Calculated properties

We ran LAK on r²SCAN geometries on an H atom (neighbours Ga at 1.69 Å (which has 4 O), Ga at 1.69 Å (3 O); nearest O at 2.52 and 2.60 Å) at an O vacancy holding one H (charge 0; as H on metal; the missing O was bonded to 3 Ga; nearest metals Ga at 1.7 Å, Ga at 2.0 Å, Ga at 2.2 Å, Ga at 3.0 Å and Ga at 3.4 Å) in amorphous Ga$_2$O$_3$ (remark: not checked against measurements; a learned potential made the glass; this form is never the stable one in HSE06) and found that its ¹H Fermi contact hyperfine coupling is 104 MHz, its smallest-magnitude principal value of the ¹H hyperfine tensor is 92.0 MHz, its intermediate-magnitude principal value of the ¹H hyperfine tensor is 93.0 MHz and its ¹H HFCC (largest-magnitude principal component) is 126 MHz.
We ran HSE06 on r²SCAN geometries (VASP) on Sn on Ga's site at the coherent twin boundary on (111) in GaP (space group F-43m) (a rotation twin, charge +1, relative to its site in the bulk on the polar fault's lower-energy side) (remark: not checked against measurements; uncertain by about 0.005 eV from the potential step across the fault) and found that its site energy at 1.2 Å from the fault center toward the anion face (hexagonal stacking) is -0.019 eV and its site energy at 2.0 Å from the fault center toward the cation face (cubic stacking) is -0.012 eV.
When the gas-phase reaction Zr(tBu)(OMe)3 → Zr(OMe)3 + tBu is calculated with ωB97M(2)//PBE0-D3(BJ) (remark: not checked against measurements), the bond dissociation energy at 298 K (as an enthalpy) is 253.3 kJ/mol.
We ran PBE0-D3(BJ)//ωB97X-D3(BJ) on the gas-phase dissociation SiHCl → SiCl + H (remark: not checked against measurements) and found that its energy required to break the bond at T = 0 K is 2.94 eV.
When a W atom occupying an In lattice site (W$_{In}$) in GaInO$_4$Zn (space group P2/m, monoclinic) (Ga and Zn ordered in rows, charge +3, on the In site with 6 O at 2.15 to 2.21 Å, atom: In with 7 O at 2.09 to 2.55 Å, 3.4 Å from the defect) is calculated with r²SCAN ΔSCF (remark: such values missed their lab check, which had only other elements), the ΔE$_B$(In 3d) relative to the same site in the perfect lattice is 1.22 eV, the ΔE$_B$(In 3d) relative to the perfect-crystal In site average is 1.20 eV, the initial-state term of ΔE$_B$(In 3d) (defective minus perfect crystal, same site) is 1.29 eV and the final-state contribution to the In 3d core-level shift relative to the same site in the perfect crystal is -0.07 eV.
We ran PBEsol on HSE06 geometries on the N-Ge pair (N$_{Si}$–Ge$_{Si}$) in diamond cubic Si (charge 0, spin 1/2, about C3v symmetry, nucleus: Si with 4 Si at 2.35 to 2.36 Å, 5.86 Å from the atom with the most spin, mean of 3 alike) (remark: sensitive to the k-mesh) and found that its Voronoi atomic spin population ρ is 0.018 electrons.
When the hop of a single Ir impurity into an adjacent Cu vacancy in Cu (space group Fm$\bar{3}$m, cubic) (migration path of 2.53 Å, initial-to-final site vector (0, 0.5, 0.5) in crystal coordinates) is calculated with PBEsol + a wind-force scattering model (remark: the same calculation in r2SCAN missed its lab check), the electromigration wind-force coefficient K, Z*$_{wind}$ × ρ, with j parallel to the jump vector (negative = force in the direction of electron flow) is -490 μΩ·cm.
We ran r²SCAN on the (10$\bar{1}$1) surface plane of O$_2$Si (space group P3$_1$21, trigonal) (α-quartz structure, 16.7 Å slab, relaxed in the 1×1 cell, a corrugated cut whose sides interlock by 0.76 Å, with O outermost on both sides, for the O atom 0.70 Å below the outermost atom) (remark: the slab may have begun to change phase, so it may depend on the thickness; the indices depend on the axes' setting, which may be turned 180° about c from the usual one) and found that its vertical shift from the bulk lattice site (positive towards the vacuum) is 0.42 angstrom, its in-plane displacement from the bulk position is 0.04 angstrom, its q$_{Bader}$ is -1.62 e and its minimum O-Si distance is 1.616 angstrom.
When a pair of neutral He and In atoms in vacuum (lowest-energy state found, classical scattering from the repulsive branch, He incident on In at rest, as a function of laboratory energy) is calculated with scalar-relativistic r²SCAN (remark: not checked against measurements), the elastic stopping cross section at 103 eV is 11.7 eV Å², the elastic stopping cross section at 310 eV is 17.2 eV Å², the elastic stopping cross section at 1035 eV is 23.7 eV Å² and the elastic stopping cross section at 3105 eV is 26.2 eV Å².
We ran HSE06 (relaxed in HSE06) on H at an interstitial site in amorphous In-Ga oxide (In:Ga = 2:1 at. ratio) (mean over sites, Fermi level at the conduction band minimum, against ½H$_2$) (remark: a learned potential made the glass; not checked against measurements) and found that its formation energy of the defect in the +1 charge state is -0.90 eV and its defect formation energy ΔE$_f$(q = -1) with q = -1 limited to hydride geometries is 1.33 eV.
When a surface Ru atom (bonded to 6 Al and 4 Ru, and to Al of the adsorbate; level with the adsorbate-free surface's top heavy atom) beside intact adsorbed AlHMe2 on bare RuAl (110) substrate (adsorbate coverage of 1.00 per nm²) is calculated with RPBE ΔSCF on r²SCAN+rVV10 geometries (remark: its lab check passed, but had no case like this; partly dissociated, with a bond stretched by over 18%; its calibration, in a metal, may not carry over; at best metastable, as a reacted form is lower), the Ru 3d5/2 XPS peak position on a Fermi-referenced binding-energy scale calibrated with one measured line is 278.58 eV.
When interstitial Mg in α-Al2O3 (space group R-3c) (charge +2, no free-carrier scattering, averaged over directions) is calculated with PBEsol (partly with r²SCAN force constants) + T-matrix and Boltzmann transport (remark: the same calculation in r2SCAN missed its lab check on dopants that give free carriers; the defect's scattering is probably a little low), the concentration of defects at which the phonon thermal conductivity at 300 K falls by 10% is 4.6e+19 cm⁻³ and the concentration of defects at which the phonon thermal conductivity at 300 K falls by 50% is 8.9e+20 cm⁻³.
We ran CCSD(T)//ωB97X-D3(BJ) on PF$_2$⁻ formation by electron attachment to gas-phase POF$_2$ with loss of a neutral oxygen atom (remark: not checked against measurements) and found that its reaction threshold energy from thermochemistry at 0 K is 4.37 eV.
When the reaction HfCp(OMe)3 → HfC8H14O3(H)* (in which the surface's O-H bond parts, with what it took from the surface in brackets; HfCp(OMe)3 = (cyclopentadienyl)trimethoxohafnium) on non-crystalline Ta$_2$O$_5$ with 4.7 surface OH groups per square nanometer (1.27 nm² of surface per supercell) is calculated with optB88-vdW//r²SCAN+rVV10 (remark: not checked against measurements; one patch of a glass that a learned potential made; the slab has a lower form), the ΔE$_{rxn}$ (separated reactants → adsorbed products) is -2.39 eV.
We ran rev-vdW-DF2//r²SCAN+rVV10 on the reaction Zn* + 2 F* + 2 HI(g) → Zn vacancy + ZnI2(g) + 2 HF(g) at a top Zn atom (originally bonded to 4 F and 1 O) on fluorinated wurtzite ZnO(10-10), with 11.9 F per nm² (1.34 nm² cell) (remark: r2SCAN+rVV10 missed its lab check on which materials etch; the surface is metastable, as it has a lower form) and found that its ΔE$_{rxn}$ per atom removed (overall reaction) is 0.51 eV.
We ran r²SCAN-D4//ωB97X-D3(BJ) on the gas-phase dissociative ionization e⁻ + GeMe(NH2)3 → Ge(NH2)3 + CH3⁺ + 2 e⁻ (remark: not checked against measurements) and found that its reaction threshold energy from thermochemistry at 0 K is 13.14 eV.
We ran LAK on r²SCAN geometries on an O atom (neighbours Zn at 1.94 Å (which has 3 O), Zn at 1.94 Å (4 O), Zn at 2.01 Å (5 O), Zn at 2.18 Å (5 O); 2.71 Å from the defect) at an O vacancy holding two H (charge +1; as two H on metals; the missing O was bonded to 1 In and 3 Zn; nearest metals Zn at 1.9 Å, Zn at 2.1 Å, Zn at 2.2 Å, In at 2.4 Å and Zn at 3.0 Å) in amorphous indium-zinc oxide (1:3 In:Zn) (remark: a learned potential made the glass; the structure isn't a minimum in HSE06; this form is never the stable one in HSE06) and found that its ¹⁷O a$_{iso}$ is -10.8 MHz, its smallest-magnitude ¹⁷O A-tensor principal component is 0.4 MHz, its intermediate-magnitude ¹⁷O A-tensor principal component is 0.7 MHz and its largest-magnitude principal value of the ¹⁷O hyperfine tensor is -33.7 MHz.
When electron-attachment-induced OH loss from gas-phase SiH$_2$(OH)$_2$ giving SiH$_2$(OH)⁻ is calculated with PBE0-D3(BJ)//ωB97X-D3(BJ) (remark: not checked against measurements), the reaction threshold energy from thermochemistry at 0 K is 4.29 eV.
We ran r²SCAN+rVV10 on adsorbed HCl on an unsupported MoSe$_2$ monolayer (coverage 0.66 × 10¹⁴ cm⁻², molecular state) and found that its shortest H-bond distance r(H···Se), adsorbate Cl-H donor is 2.54 angstrom and its largest Δd(Cl-H) on adsorption is 0.011 angstrom.
We ran B2GP-PLYP-D3(BJ)//ωB97X-D3(BJ) on gaseous C2F3 (name: trifluorovinyl radical) and found that its adiabatic electron affinity is 2.32 eV.
When a Zn atom (bonded to 5 O at 2.01 to 2.15 Å) in amorphous mixed oxide of indium, gallium and zinc in the atomic proportions 2:1:1 (sample 1, generated by quenching, no defect introduced) is calculated with r²SCAN with semicore states (remark: such values missed their lab check; a learned potential made the glass), the ⁶⁷Zn NQCC (C_Q) is -9.2 MHz.
When tetragonal HfO$_2$ (P42/nmc) (in-plane cell vectors of the polar phase's (011) plane scaled by 0% biaxial strain, own orientation of lowest energy) is calculated with r²SCAN+rVV10 (remark: this method missed its lab check), the relative energy (polar Pca2_1 film = 0) is 85.0 meV per formula unit.
When single Sr atom on S-deficient freestanding monolayer 1H-MoS$_2$, one S atom removed from the top surface (adsorption from the upper side, relaxed) is calculated with r²SCAN+rVV10, the Sr Bader charge is 1.51 e, the Hirshfeld magnetic moment of Sr is 0.12 μ_B, the total spin magnetic moment is 2 μ_B and the shortest Sr-Mo distance is 3.31 angstrom.
We ran RPBE//rev-vdW-DF2 on the dissociation of cyclo[C(CH$_2$CH$_3$)CH$_2$CH$_2$CH$_2$CH]* into cyclo[C(CH$_2$CH$_3$)CH$_2$CH$_2$CHCH]* and H* on the Si-terminated IrSi(011) surface (axes b < a < c) and found that its transition-state level on the energy profile, with the gas-phase reactant as zero is 0.93 eV.
We ran CCSD(T)//ωB97X-D3(BJ) on loss of neutral SiH$_3$ on electron ionization of gas-phase Ga(SiH$_3$) to leave Ga⁺ and 2 free electrons (remark: not checked against measurements) and found that its reaction threshold energy from thermochemistry at 0 K is 8.22 eV.
We ran r²SCAN on GaN (wurtzite), Be content 8.33% and Si content 8.33% of cation sites (zero external stress, random alloy modelled by one Ga$_{40}$Be$_4$Si$_4$N$_{48}$ SQS, no domain walls) (remark: not checked against measurements) and found that its elastic modulus C11 is 372 GPa, its elastic modulus C12 is 131 GPa, its elastic modulus C13 is 94 GPa, its elastic modulus C33 is 398 GPa and its elastic modulus C44 is 102 GPa.
When the gas-phase reaction Rh(iPr-amd)(C2H4)2 → Rh(C2H4)2 + iPr-amd (iPr-amd: N,N'-diisopropylacetamidinato) is calculated with PBE0-D3(BJ) (remark: not checked against measurements), the bond dissociation energy at 298 K (as an enthalpy) is 300.4 kJ/mol and the reaction entropy at 298 K and 1 bar is 221 J/(mol K).
When the TS of the ligand exchange Ni(CH$_2$CHCH$_2$)$_2$(g) + SiH$_2$Cl$_2$(g) → Ni(CH$_2$CHCH$_2$)Cl(g) + SiH$_2$ClCH$_2$CHCH$_2$(g) (on the singlet surface) is calculated with ωB97X-D3(BJ), the Si-C distance (forming bond) is 2.51 angstrom and the Si–C Mayer bond order (forming bond) is 0.29.
When a P atom occupying a B lattice site (P$_{B}$) in c-BN (neutral charge state) is calculated with r²SCAN + T-matrix (remark: not checked against measurements), the resonant frequency of phonon–defect scattering is 9.1 THz.
We ran ωB97M-V//ωB97X-D3(BJ) on the gas-phase ion-pair formation e⁻ + iPrNH2 → CH3CHNH2⁺ + CH3⁻ + e⁻ (parent molecule: isopropylamine) (remark: not checked against measurements) and found that its reaction threshold energy from thermochemistry at 0 K is 9.06 eV.
When a vacuum-separated ZrO$_2$ (100) slab containing 6 cation planes and constructed from the tetragonal structure (space group P42/nmc) (3.6 x 3.6 x 5.2 Å reference cell for hkl, uncovered surfaces) is calculated with r²SCAN+rVV10 (remark: not checked against measurements; the film left that phase as it relaxed, and what it became depends on the search), the layer-resolved ECoN averaged over both slab faces, cation layer 1 from the surface is 5.6, the layer-resolved ECoN averaged over both slab faces, cation layer 2 from the surface is 6.5 and the layer-resolved ECoN averaged over both slab faces, cation layer 3 from the surface is 6.4.
We ran r²SCAN on fcc Ir(110) covered by a random lattice gas of Ir adatoms at 0.5 monolayer coverage (mean value from 2 model surfaces, 125 Å² per periodic surface cell) (remark: not checked against measurements) and found that its k∥-conserving fraction of electron reflection is 0.36 and its electron interband reflection coefficient is 0.44.